Crystal & Method & Remark & Result \\
\hline
GaAs–In$_{x}$Al$_{1-x}$P (x = 0.5625) heterointerface, coherently strained to (110)-oriented GaAs & HSE06 + spin-orbit coupling & - & conduction band discontinuity ΔE$_{c}$ (positive if higher in In$_{0.5625}$Al$_{0.4375}$P) 0.193 eV \\
In$_{0.5}$Al$_{0.3125}$Ga$_{0.1875}$P–In$_{0.1875}$Al$_{0.1875}$Ga$_{0.625}$As heterointerface, coherently strained to (001)-oriented GaAs & HSE06 + spin-orbit coupling & - & conduction band discontinuity ΔE$_{c}$ (positive if higher in In$_{0.1875}$Al$_{0.1875}$Ga$_{0.625}$As) -0.279 eV \\
In$_{x}$Al$_{1-x}$P (x = 0.5)–In$_{0.125}$Al$_{0.375}$Ga$_{0.5}$As heterointerface, coherently strained to (110)-oriented GaAs & HSE06 + spin-orbit coupling & - & conduction band discontinuity ΔE$_{c}$ (positive if higher in In$_{0.125}$Al$_{0.375}$Ga$_{0.5}$As) 0.090 eV \\
In0.0625Ga0.9375P0.75Sb0.25/GaAs on GaAs(001) & HSE06 + spin-orbit coupling & the electron barrier from the first layer into the second and hole barrier from the first layer into the second missed their lab checks & conduction band discontinuity ΔE$_{c}$ (positive if higher in GaAs) -0.361 eV \\